Compound & Symmetry & System & Method & Remark & Result & experiment \\
\hline
HgRhF6 & R-3 & Au_Hg, 1 out of 4 & PBE0 & doubtful: the run may have ended in a false, metastable or unconverged electronic or spin state & theoretical maximum gap around the Fermi energy 1.315 eV; theoretical E_gap (HOMO-LUMO) 0.000 eV & - \\
CsNa2H3 (100) surface & Immm & film thickness 8.2 Å & SevenNet-l3i5 (machine-learned potential) & - & surface energy γ 0.2 J/m^2 & - \\
ZrW2O8 & P-3m1 & freestanding sheet, 2L & HSE12s+SOC & - & theoretical lowest direct bandgap 5.117 eV & bulk ZrW2O8 (P213): band gap = 4.0 eV (powder) \\
Pd2Al (100) surface & Pnma & film thickness 5.4 Å & WC & doubtful: it includes the strain energy of another functional's geometry & surface energy γ 2.0 J/m^2 & - \\
FeCoNi3 & P3m1 & - & r2SCAN & doubtful: it includes the strain energy of another functional's geometry & E_form 0.0 eV/atom & - \\
IrRh7 & Fm-3m & Co_Ir, 1 out of 4 & PBEsol & doubtful & M_tot per cell 1.866 Bohr magnetons & - \\
La2Sc2BiSb & I4mm & - & PBEsol & - & bulk modulus B_0 65 GPa & - \\
VCrIr6 & P-6m2 & neutral Va_Ir (site 1 of 2), supercell of 24 atoms & LDA & - & mean density of states in a window of roughly ±0.4 eV centred on E_F 0.721 states/eV per atom & - \\
PtCu3 & Pm-3m & Mn substituting for Pt, 1 in 8 & PBEsol & - & substitution energy 0.9 eV & - \\
La2FeGa10 & Fmmm & Zn_Ga (site 2 of 4), 1 out of 20 & PBEsol & not the ground state & cell parameter a 5.987 Å; cell parameter along the b axis 6.031 Å; c 26.63 Å; mean dopant–neighbour distance over the 5 closest atoms 2.496 Å; relative variation of the volume per atom -0.535 % & - \\
KMnSbCl6 & P312 & neutral H_i, 27-atom supercell, referenced to the pure elements & PBEsol & - & E_form 1.1 eV & - \\
Be4B & P4/nmm & neutral B vacancy, 40-atom cell, B-rich & HSE06 & doubtful: it includes the strain energy of another functional's geometry & E_form 2.4 eV & - \\